DFT results

[r2SCAN] cobalt nickel silicide CoNiSi4 (Pmmn), (100) surface, 7.5 Å slab: surface energy = 1.72 J/m^2